Ir$_{2}$Cu [P4/mmm, tetragonal] | PET-OMat-S (machine-learned potential) | bulk modulus: 211 GPa
monoclinic caustic soda [P2$_{1}$/m, monoclinic] | SevenNet-0 (machine-learned potential) | bulk modulus: 21 GPa
Pt$_{6}$BiSb [I4mm, tetragonal] | PET-OMAD-S (machine-learned potential) | bulk modulus: 168 GPa
rock-salt zirconium(III) nitride [Fm$\bar{3}$m, cubic] | PET-OMat-S (machine-learned potential) | bulk modulus: 239 GPa; vs observed: bulk modulus = 249 GPa (cubic rocksalt)
LiMgBi [P4/nmm, tetragonal] | PET-OMat-S (machine-learned potential) | bulk modulus: 36 GPa
Li$_{3}$SbTe$_{3}$S [R3m, rhombohedral] | SevenNet-l3i5 (machine-learned potential) | bulk modulus: 11 GPa
rock-salt carborundum | non-SCC DFTB (tight binding) | bulk modulus: 467 GPa; vs observed: SiC (β (cubic), F-43m): bulk modulus = 224 GPa
simple cubic elemental antimony, pressurized to 1 GPa | r²SCAN | bulk modulus: 69 GPa; vs observed: Sb (R-3m) at ambient pressure: bulk modulus = 40.43 GPa (298 K, isothermal)
1T-tungsten(IV) telluride | rVV10 | bulk modulus: 39 GPa
SrHfCl$_{2}$ [P$\bar{3}$m1, trigonal] | PET-MAD-S 1.6 (machine-learned potential) | bulk modulus: 45 GPa
HfVN$_{2}$ [P4/mmm, tetragonal] | SevenNet-0 (machine-learned potential) (remark: not the ground state) | bulk modulus: 287 GPa
RuNiAg$_{2}$ [P4/mmm, tetragonal] | PET-OMat-S (machine-learned potential) | bulk modulus: 132 GPa
NbRu3Al2 [P-3m1] | PET-OMat-S (machine-learned potential) | bulk modulus: 215 GPa
HgTe (mercury(II) telluride) [F$\bar{4}$3m, cubic] | LDA | bulk modulus: 47 GPa; vs observed: bulk modulus = 43 GPa (zincblende)
HfZrN$_{2}$ [C2, monoclinic] | SevenNet-l3i5 (machine-learned potential) | bulk modulus: 253 GPa
Ca3Ag3P2Bi [P-6] | GGA-PBEsol | bulk modulus: 71 GPa